Simulation summary

DFT (r2SCAN) gives Pd3Ge4 in R-3m an E_f of -0.23 eV per atom.
DFT (r2SCAN) predicts that tau-boride Co₂₁Ta₂B₆ has an incompressibility of 243 GPa.
DFT (r2SCAN) predicts that CuIn3P2Te2 in Cmm2 has a D_calc of 5.39 g/cm3, a decomposition energy (negative if stable) of 30 meV per atom and a cohesive energy of 3.14 eV per atom.
r2SCAN0 gives Mg₇Ca₂₅O₃₂ in Fmmm, #69 an E_f of -3.09 eV per atom.
DFT (r2SCAN) gives the (110) surface of CoPd8 in I4/mmm a work function φ of 4.96 eV.
DFT (r2SCAN) gives the (11-21) surface of AuMgTm in P-62m, #189 a non-dissociative H₂ adsorption energy with the r2SCAN functional of -0.15 eV.
RPBE gives Sn₇In₆ in R-3m, #166 (remark: on (0001)) an electrochemical double layer capacitance per unit area at the RPBE level of 17.9 μF/cm² and an E_pzc from RPBE of -1.05 V.
a learned potential gives ZnCu₂GeSe₂S₂ in Pmn2₁, #31 (pair: Cu Zn) a minimum MLIP antisite pair formation energy (cells relaxed with the MLIP, not with DFT) of 0.26 eV and a MLIP energy of the most stable alternative ordering relative to the crystal (smallest cells, or any cell if clearly below the crystal, relaxed with the MLIP but not DFT) of 0.0 meV per atom.
the study of a defect (r2SCAN+rVV10, against HSE06's band edges) gives an interstitial Fe atom in beta-gallium(II) sulfide in P6₃/mmc, #194 a defect formation energy (DFE) with E_F at the center of the band gap, under defect-favoring growth conditions of 1.95 eV and a formation energy of the interstitial with the Fermi level at midgap, referenced to the pure element of 1.92 eV.
DFT (r2SCAN) predicts that Pt₂Ge₃ in Pnma, #62 has a D_calc of 11.48 g/cm3, a decomposition energy (negative if stable) of -26 meV per atom, a cohesive energy of 5.01 eV per atom and a D(E_F) of 0.21 per eV per atom.
r2SCAN+rVV10 gives Cr₃Nb₃N in Fd-3m, #227 an E_f of -0.37 eV per atom.
DFT (r2SCAN) predicts that the (10-12) surface of Mg₂CaP₂ in P-3m1, #164 has a surface energy σ of 0.88 J/m2.